Computed values

According to PBEsol (partly with r2SCAN force constants) + T-matrix and Boltzmann transport, Fe(In) in rhombohedral indium gallium zinc oxide (ZnInGaO4) in R3m, No. 160 (ordered supercell, charge state 0, 5 unpaired spins, 1E+20 defects/cc, isotropic average) (remark: the same calculation in r2SCAN missed its lab check; leaves out scattering by the defect's spin or reorientation; the real, disordered material conducts heat much less well) has a κ_L (300 K, defect mass perturbation only) of 22.3 W/m-K and a κ_L (300 K, defect IFC perturbation only) of 22.1 W/m-K.